Computed values

Q: What does DFT-r2SCAN give for a Zr_Lu center in LuMoO4 in C2/c (1 of 4 replaced)?
A: The substitution energy E_sub is 0.67 eV.

Q: What does PET-OMat-S (machine-learned potential) give for a neutral Ag interstitial in NaAgC2 in P4/mmm (32-atom cell, from the pure elements)?
A: The defect formation enthalpy ΔH_f is 0.88 eV.

Q: What does HSE12s give for Ag3Cu2Al3 in R3m?
A: The calculated E_g is 0.00 eV.

Task: estimate the DFT-PBEsol result for a Cr_Nb center (site 1 of 3) in Nb3MoAl2C2 in P3m1 (1 of 12 replaced).
Answer: DOS within ~0.4 eV of E_F 0.436 states/eV per atom

Task: estimate the DFT-r2SCAN result for a neutral V_Hf center in Hf4CuSi in P4/mcc (24-atom host supercell, chemical potentials taken from the elemental phases).
Answer: defect formation enthalpy ΔH_f 3.45 eV

Task: estimate the DFT-PBEsol result for the (11-20) surface of Be6NiZn in R-3m (3.7 Å film).
Answer: DOS within ~0.2 eV of E_F 0.348 states/eV per atom

Task: estimate the DFT (LDA) result for a RuRh2Pd(110) slab in P4/mmm (7.6-Å-thick slab) (remark: doubtful: it includes the strain energy of another functional's geometry).
Answer: E_surf 2.92 J/m^2

Task: estimate the HSE12s result for a neutral Ti-on-Mo antisite (next to 4 Mo and 4 Ti) in TiNbMo2 in F-43m (32-atom cell).
Answer: DOS within ~0.4 eV of E_F 1.011 states/eV per atom

Task: estimate the HSEsol result for a Ga2Al3P3Sb2(100) slab in Imm2 (8.1-Å-thick slab).
Answer: valence band maximum below the vacuum level 5.71 eV

Q: What does DFT-r2SCAN give for MgGaVS3Se in Cm (remark: doubtful)?
A: The reciprocal of the direction-averaged inverse hole effective mass is 2.460 m₀.

Q: What does DFT-HSE06 give for GaBAs2 in P3m1?
A: The calculated E_g is 0.72 eV.

Task: estimate the DFT-PBEsol result for Y5Ge3O in P63/mcm.
Answer: DOS within ~0.4 eV of E_F 0.408 states/eV per atom

Q: What does r2SCAN+rVV10 give for ZrCr6Ge6 in P6/mmm (remark: doubtful: it includes the strain energy of another functional's geometry)?
A: The ΔH_f is -0.10 eV per atom.

Q: What does DFT (LDA) give for a neutral V_Ga center (12-fold site) in UCoGa5 in P4/mmm (28-atom host supercell, chemical potentials taken from the elemental phases) (remark: doubtful)?
A: The defect formation enthalpy ΔH_f is 2.30 eV.

Task: estimate the DFT-PBEsol result for Fe2NiGa in I4/mmm.
Answer: DOS within ~0.2 eV of E_F 0.801 states/eV per atom, average Fermi velocity 3.245 10⁵ m/s, spin polarization near E_F -25.20 %, arithmetic mean of the Voigt and Reuss shear moduli 53.95 GPa, Young's modulus (Voigt–Reuss–Hill average) 147.8 GPa and C11 225.0 GPa

Task: estimate the HSE06+D3(BJ) result for a two-dimensional crystal of ZrSHBr in R3m (layer count 2).
Answer: calculated E_g 1.43 eV

Q: What does DFT (LDA) give for a F_O center (site 2 of 3) in Sn5O6 in P21/c (1 of 24 replaced) (remark: doubtful: it includes the strain energy of another functional's geometry)?
A: The substitution energy E_sub is 0.39 eV.

Task: estimate the GW (G₀W₀@r2SCAN) result for a Hf_Ti center in Zr2TiGeO8 in C222 (1 of 4 replaced).
Answer: calculated widest band gap in the vicinity of the Fermi level 4.962 eV and calculated HOMO-LUMO gap 4.962 eV

Task: estimate the DFT-r2SCAN result for Li substituting for Si in A15 Mo3Si in Pm-3n (1 in 8) (remark: doubtful).
Answer: substitution energy E_sub 2.04 eV

Task: estimate the DFT-PBEsol result for the (11-20) surface of BaRhO6I in P312 (7.9 Å film).
Answer: E_surf 0.92 J/m^2

Q: What does DFT-r2SCAN give for a Ru_Ni center in CuAl2-type Ta2Ni (1 of 8 replaced)?
A: The substitution energy E_sub is 0.21 eV.

Task: estimate the DFT-HSE06 result for a BaIrSnGe(100) slab in P4/nmm (6.3-Å-thick slab) (remark: doubtful).
Answer: DOS within ~0.2 eV of E_F 0.363 states/eV per atom

Q: What does r2SCAN+rVV10 give for MgMnBi2S4Br2 in C2/m (remark: not the ground state)?
A: The largest atomic spin magnetic moment is 4.493 μB.

Task: estimate the DFT-PBEsol result for a neutral V_Cu center (site 3 of 6) in Ag2Cu3In in P3m1 (48-atom supercell).
Answer: DOS within ~0.4 eV of E_F 0.316 states/eV per atom

Q: What does optB88-vdW give for a Ca_Sr center in SrIn2SnO6 in R3 (1 of 4 replaced) (remark: doubtful: it includes the strain energy of another functional's geometry)?
A: The substitution energy E_sub is -0.24 eV.

Task: estimate the HSEsol result for a (100) film of Ti2Pt2In (about 7 Å thick (on the ordered crystal's own axes)).
Answer: vacuum work function 4.19 eV

Task: estimate the N12 result for PbTiAlSnO6 in Pm.
Answer: ΔH_f -2.11 eV per atom

Q: What does r2SCAN+SOC give for a C_B center in Mg2Rh5GaB2 in P4/mbm (1 of 8 replaced) (remark: doubtful: it includes the strain energy of another functional's geometry)?
A: The substitution energy E_sub is 1.87 eV.

Task: estimate the DFT-r2SCAN result for a MnRhP(010) slab in Pnma (7.2-Å-thick slab).
Answer: vacuum work function 4.52 eV

Q: What does DFT-HSE06 give for Cd4Hg3Te7 in Imm2?
A: The calculated widest band gap in the vicinity of the Fermi level is 0.828 eV and the calculated HOMO-LUMO gap is 0.828 eV.

Q: What does DFT-PBEsol give for a TiBi2(100) slab in Fddd (7.2-Å-thick slab)?
A: The DOS within ~0.2 eV of E_F is 0.839 states/eV per atom.

Task: estimate the PET-MAD-S 1.6 (machine-learned potential) result for La2Pd2ZnSn in Pmc21.
Answer: arithmetic mean of the Voigt and Reuss shear moduli 17.35 GPa, Young's modulus (Voigt–Reuss–Hill average) 47.19 GPa, highest Gamma-point phonon wavenumber of the calculated cell 159.8 1/cm, LaPdZn–LaPdSn mixing energy (Pnma endmembers as reference) 24.43 meV/atom, Poisson's ratio (Hill) 0.360 and polycrystalline longitudinal sound velocity 3.145 km s⁻¹